compound & space group & method & shear modulus [GPa] & Young's modulus [GPa] \\
\hline
Mg3Ni20B6 & Fm-3m, No. 225 & DFT (r2SCAN) & 96 & 251 \\
Rb2Mg3Mo6O16 & P6_3/mmc, No. 194 & DFT (r2SCAN) & 53 & 139 \\
ordered YGe0.5Si0.5 & P2_1/m, No. 11 & DFT (r2SCAN) & 66 & 158 \\
HfMo6S14I4Br2Cl6 & C2, No. 5 & r²SCAN+D4 & 9 & 23 \\
AgIn5Se8 & F-43m, No. 216 & r²SCAN+rVV10 & 15 & 43 \\
dithallium selenide (Tl2Se) & P6_3/mmc, No. 194 & r²SCAN+rVV10 & 7 & 19 \\
Cd3Zn6Al2S11 & P31m, No. 157 & r²SCAN+rVV10 & 28 & 74 \\
LaPtN & P4_2/mmc, No. 131 & DFT (r2SCAN) & 38 & 103 \\